Calculated properties

Compound, Case, Method, Remark, Result
aqueous cleavage of the Si-N bond of SiCl(OH)2-NHSiH3 (a cluster model of nitride with leftover Cl) by water (helped by NH3), "plus 3 explicit H2O, etchant conc. 1 M, proceeding associatively", ωB97M-V/C-PCM//B3LYP-D4, this method missed its lab check, "Gibbs free energy of the reactant complex relative to the separated reactants at 25 °C 16.4 kJ mol⁻¹; Gibbs energy change at 25 °C on going from the separated reactants to transition state 1 (Si-O formation accompanied by 2 H transfers) 56.9 kJ mol⁻¹; relative Gibbs energy of intermediate 1 (adduct, 25 °C, separated reactants = 0) 5.5 kJ mol⁻¹; relative Gibbs energy of TS2 (hydrogen transfer, 25 °C, separated reactants as zero) 65.4 kJ mol⁻¹; second-intermediate free energy referenced to the free reactants (adduct, 25 °C) -7.3 kJ mol⁻¹; ΔG(TS3, Si–N cleavage + H transfer) vs. separated reactants at 25 °C 14.1 kJ mol⁻¹"
Si-Si bond scission by HF₂⁻(aq) in Si(OSiH₃)(SiH₃)₂-SiH₃ (a molecular model of Si under native oxide), "plus 3 explicit H2O, etchant conc. 1 M, proceeding associatively", r²SCAN-D4/SMD//B3LYP-D4, this method missed its lab check, "Gibbs free energy of the reactant complex relative to the separated reactants at 25 °C 30.3 kJ mol⁻¹; Gibbs energy change at 25 °C on going from the separated reactants to transition state 1 (Si-F formation accompanied by 2 H transfers) 47.6 kJ mol⁻¹; relative Gibbs energy of intermediate 1 (adduct, 25 °C, separated reactants = 0) 47.9 kJ mol⁻¹; Gibbs free energy of the second intermediate (bond cleaved, new group on the central atom) relative to the separated reactants at 25 °C 79.5 kJ mol⁻¹; Gibbs free energy change from the separated reactants to the product complex at 25 °C -74.3 kJ mol⁻¹"
attack of HF(aq) that breaks the Si–N bond of Si(NH₂)₃-NH₂ (a cluster representing silicon nitride), "no additional explicit H2O molecules, 1 mol/L etchant, associative route", ωB97M-V/C-PCM//B3LYP-D4, this method missed its lab check, "Gibbs free energy of the reactant complex relative to the separated reactants at 25 °C -17.1 kJ mol⁻¹; relative Gibbs energy of TS1 (Si-F bond forming and H transfer, 25 °C, separated reactants taken as zero) 17.9 kJ mol⁻¹; G_rel of the intermediate (adduct, 25 °C, separated reactants as reference) -61.9 kJ mol⁻¹; Gibbs free energy of TS2 (Si–N bond cleavage) relative to the separated reactants at 25 °C -53.0 kJ mol⁻¹; Gibbs free energy change from the separated reactants to the product complex at 25 °C -77.0 kJ mol⁻¹"
HF attack on a Cd(OH)(H₂O)₂-SeH cluster representing CdSe with Cd–Se bond rupture in aqueous medium, "with 3 extra explicit water molecules and 1 M etchant, route where the new group first attaches to the metal", PBE0-D3(BJ)/SMD//B3LYP-D4, this method missed its lab check; includes the metal's uptake of water; the metal may hold too few waters, "Gibbs free energy of the reactant complex relative to the separated reactants at 25 °C -36.4 kJ mol⁻¹; G(TS1) − G(separated reactants) for Cd–F formation at 25 °C -25.5 kJ mol⁻¹; G_rel of the intermediate after coordination of a new non-water ligand to the metal and before bond cleavage (25 °C, reference: separated reactants) -45.5 kJ mol⁻¹; G(TS2) − G(separated reactants), Cd–O forming, Cd–Se breaking, 25 °C 30.8 kJ mol⁻¹; Gibbs free energy change from the separated reactants to the product complex at 25 °C 16.3 kJ mol⁻¹"
the aqueous cleavage of the Ge-H bond of Ge(GeH3)(SiH3)2-H (a cluster model of SiGe) by F⁻, "3 further explicit waters, etchant at 1 mol/L, direct path with no adduct", LC-ωPBE-D3(BJ)/SMD//B3LYP-D4, this method missed its lab check, Gibbs free energy of the reactant complex relative to the separated reactants at 25 °C 35.3 kJ mol⁻¹; G(TS) − ΣG(isolated reactants) at 25 °C for Ge–F formation and Ge–H scission with H transfer 189.3 kJ mol⁻¹; Gibbs free energy change from the separated reactants to the product complex at 25 °C 63.6 kJ mol⁻¹
H₂PO₄⁻-assisted hydrolysis of the Si–O bond in Si(OSiH₃)₃-OH (SiO₂ cluster model) in aqueous solution, "plus 3 explicit H2O, etchant conc. 1 M, proceeding associatively", PBE0-D3(BJ)/SMD//B3LYP-D4, this method missed its lab check, "Gibbs free energy of the reactant complex relative to the separated reactants at 25 °C 12.2 kJ mol⁻¹; G(TS1) − G(separated reactants) for Si–O formation at 25 °C 56.3 kJ mol⁻¹; relative Gibbs energy of intermediate 1 (adduct, 25 °C, separated reactants = 0) 50.7 kJ mol⁻¹; relative Gibbs energy of TS2 (hydrogen transfer, 25 °C, separated reactants as zero) 52.6 kJ mol⁻¹; second-intermediate free energy referenced to the free reactants (adduct, 25 °C) 53.3 kJ mol⁻¹; Gibbs energy ΔG at 25 °C of the third intermediate (an adduct) referenced to infinitely separated reactants 51.6 kJ mol⁻¹"
the aqueous oxidation of the Ge-Si bond of Ge(SiH3)3-SiH3 (a cluster model of SiGe) by H2O2 with HF, "3 further explicit waters, etchant at 1 mol/L, its parts already together, multistep oxidation", ωB97M-V/C-PCM//B3LYP-D4, this method missed its lab check, "Gibbs free energy of the reactant complex relative to the separated reactants at 25 °C 32.5 kJ mol⁻¹; relative Gibbs energy of the intermediate (bond unbroken, 25 °C, separated reactants = 0) 119.8 kJ mol⁻¹; Gibbs energy of the second transition state relative to the separated reactants (Ge-O forms, Ge-Si breaks, O-O breaks and 2 H transfers, 25 °C) 131.6 kJ/mol; Gibbs free energy change from the separated reactants to the product complex at 25 °C -382.4 kJ mol⁻¹"
the aqueous cleavage of the Si-Si bond of Si(OH)3-Si(SiH3)2GeH3 (a cluster model of SiGe) by F⁻, "3 further explicit waters, etchant at 1 mol/L, associative path", r²SCAN-D4/SMD//B3LYP-D4, this method missed its lab check, "Gibbs free energy of the reactant complex relative to the separated reactants at 25 °C 2.8 kJ mol⁻¹; G(TS1) − G(separated reactants) for Si–F formation at 25 °C 36.7 kJ mol⁻¹; relative Gibbs energy of intermediate 1 (adduct, 25 °C, separated reactants = 0) 20.6 kJ mol⁻¹; free energy of the Si–Si cleavage transition state TS2 at 25 °C relative to the reactants at infinite separation 25.8 kJ mol⁻¹; Gibbs free energy of the second intermediate (bond cleaved, new group on the central atom) relative to the separated reactants at 25 °C -15.3 kJ mol⁻¹; G_rel of the 3rd TS (H transfer, T = 25 °C, zero at separated reactants) -8.7 kJ mol⁻¹"
NH₃-assisted hydrolysis of the Si–N bond in the silicon nitride cluster model Si(NHSiH₃)₂(NH₂)-NHSiH₃ in aqueous solution, "plus 3 explicit H2O, etchant conc. 1 M, proceeding associatively", r²SCAN-D4/SMD//B3LYP-D4, this method missed its lab check, "Gibbs free energy of the reactant complex relative to the separated reactants at 25 °C 15.5 kJ mol⁻¹; relative Gibbs energy of TS1 (Si-O bond forming and H transfer, 25 °C, separated reactants taken as zero) 51.5 kJ mol⁻¹; relative Gibbs energy of intermediate 1 (adduct, 25 °C, separated reactants = 0) 55.4 kJ mol⁻¹; relative Gibbs energy of TS2 (hydrogen transfer, 25 °C, separated reactants as zero) 50.1 kJ mol⁻¹; second-intermediate free energy referenced to the free reactants (adduct, 25 °C) 5.0 kJ mol⁻¹; G_rel of the 3rd TS (H transfer, T = 25 °C, zero at separated reactants) 48.3 kJ mol⁻¹"
HF₂⁻-induced Si–Si cleavage of Si(SiH₃)(OH)₂-SiH₃ in water (cluster model for Si), "plus 2 explicit H2O, etchant conc. 1 M, proceeding associatively", PBE0-D3(BJ)/SMD//B3LYP-D4, this method missed its lab check, "Gibbs free energy of the reactant complex relative to the separated reactants at 25 °C 6.0 kJ mol⁻¹; Gibbs energy change at 25 °C on going from the separated reactants to transition state 1 (Si-F formation accompanied by 2 H transfers) 49.3 kJ mol⁻¹; relative Gibbs energy of intermediate 1 (adduct, 25 °C, separated reactants = 0) 32.0 kJ mol⁻¹; free energy of the Si–Si cleavage transition state TS2 at 25 °C relative to the reactants at infinite separation 57.3 kJ mol⁻¹; Gibbs free energy of the second intermediate (bond cleaved, new group on the central atom) relative to the separated reactants at 25 °C 36.2 kJ mol⁻¹; Gibbs free energy change from the separated reactants to the product complex at 25 °C -92.4 kJ mol⁻¹"
oxidation of the Si–Ge bond in SiGe (modeled by the cluster SiH(OH)₂-GeH₃) by H₂O₂ combined with HF in aqueous solution, "3 extra explicit H2O, preassociated etchant at 1 mol/L, multistep oxidation", r²SCAN-D4/SMD//B3LYP-D4, this method missed its lab check, "Gibbs free energy of the reactant complex relative to the separated reactants at 25 °C 5.8 kJ mol⁻¹; relative Gibbs energy of TS1 (Si-O bond forming and H transfer, 25 °C, separated reactants taken as zero) 51.7 kJ mol⁻¹; relative Gibbs energy of intermediate 1 (adduct, 25 °C, separated reactants = 0) 53.5 kJ mol⁻¹; relative Gibbs energy of TS2 (hydrogen transfer, 25 °C, separated reactants as zero) 50.4 kJ mol⁻¹; second-intermediate free energy referenced to the free reactants (adduct, 25 °C) 40.2 kJ mol⁻¹; free energy of transition state 3 relative to the isolated reactants, Ge-O bond forming while the Si-Ge and O-O bonds break with H transfer, 25 °C 38.0 kJ mol⁻¹"
"aqueous oxidation of the Si-H bond of SiH-H on an edge of a ten-atom cage cut from silicon and capped with H, as on a (100) face (a cluster model of silicon) by H2SO5", "extra explicit H2O: 3, etchant: 1 M and preassociated, oxidation: single-step", ωB97M-V/SMD//B3LYP-D4, this method missed its lab check, Gibbs free energy of the reactant complex relative to the separated reactants at 25 °C 29.7 kJ mol⁻¹; Gibbs free energy change from the separated reactants to the product complex at 25 °C -401.5 kJ mol⁻¹
reaction of the OH⁻ anion with SiF₃–OSi(OH)₃ (model compound for SiO₂) that cleaves the Si–O linkage in water, "no additional explicit H2O molecules, 1 mol/L etchant, associative route", ωB97M-V/C-PCM//B3LYP-D4, "this method missed its lab check; with so few waters the separated reactants lie too high, so the etchant seems too reactive", "Gibbs free energy of the reactant complex relative to the separated reactants at 25 °C -84.2 kJ mol⁻¹; relative Gibbs energy of TS1 (Si-O bond forming and H transfer, 25 °C, separated reactants taken as zero) -80.6 kJ mol⁻¹; G_rel of the intermediate (adduct, 25 °C, separated reactants as reference) -163.5 kJ mol⁻¹; Gibbs free energy of TS2 (Si–O bond cleavage with H transfer) relative to the separated reactants at 25 °C -72.2 kJ mol⁻¹; Gibbs free energy change from the separated reactants to the product complex at 25 °C -118.3 kJ mol⁻¹"
the aqueous oxidation of the Si-Ge bond of Si(GeH3)3-GeH3 (a cluster model of SiGe) by H2O2 with HF, "3 further explicit waters, etchant at 1 mol/L, its parts already together, one-step oxidation", ωB97M-V/SMD//B3LYP-D4, this method missed its lab check, "Gibbs free energy of the reactant complex relative to the separated reactants at 25 °C 24.2 kJ mol⁻¹; GTS − G_reactants (separated reactants) for forming Si-O and Ge-O, breaking Si-Ge and O-O and transferring 4 H, at 25 °C 148.0 kJ mol⁻¹; Gibbs free energy change from the separated reactants to the product complex at 25 °C -387.9 kJ mol⁻¹"
NH₂O⁻-induced Si–Si cleavage of SiH(SiH₃)(OH)-SiH₃ in water (cluster model for Si), "plus 3 explicit H2O, etchant conc. 1 M, proceeding associatively", r²SCAN-D4/SMD//B3LYP-D4, this method missed its lab check, "Gibbs free energy of the reactant complex relative to the separated reactants at 25 °C -21.4 kJ mol⁻¹; relative Gibbs energy of TS1 (Si-O bond forming and H transfer, 25 °C, separated reactants taken as zero) 9.2 kJ mol⁻¹; relative Gibbs energy of intermediate 1 (adduct, 25 °C, separated reactants = 0) -8.2 kJ mol⁻¹; free energy of the Si–Si cleavage transition state TS2 at 25 °C relative to the reactants at infinite separation 23.4 kJ mol⁻¹; Gibbs free energy of the second intermediate (bond cleaved, new group on the central atom) relative to the separated reactants at 25 °C 0.8 kJ mol⁻¹; G_rel of the 3rd TS (H transfer, T = 25 °C, zero at separated reactants) -6.1 kJ mol⁻¹"
aqueous cleavage of the Si-Si bond of SiH(NH2)2-SiH3 (a cluster model of silicon-rich nitride) by water, "3 additional explicit water molecules, pure water, associative mechanism", PBE0-D3(BJ)/SMD//B3LYP-D4, this method missed its lab check, "Gibbs free energy of the reactant complex relative to the separated reactants at 25 °C 9.8 kJ mol⁻¹; Gibbs energy change at 25 °C on going from the separated reactants to transition state 1 (Si-O formation accompanied by 2 H transfers) 65.1 kJ mol⁻¹; relative Gibbs energy of intermediate 1 (adduct, 25 °C, separated reactants = 0) -8.4 kJ mol⁻¹; relative Gibbs energy of TS2 (hydrogen transfer, 25 °C, separated reactants as zero) 15.9 kJ mol⁻¹; second-intermediate free energy referenced to the free reactants (adduct, 25 °C) -4.2 kJ mol⁻¹; Gibbs energy ΔG of transition state 3 (silicon–oxygen bond formation) at 25 °C with respect to the reactants at infinite separation 35.4 kJ mol⁻¹"